Calculated properties

## rock-salt ScAs (No. 225), neutral scandium antisite on the arsenic site, supercell of 32 atoms, under arsenic-rich conditions
SevenNet-0 (machine-learned potential) results
defect formation enthalpy ΔHf: 6.33 eV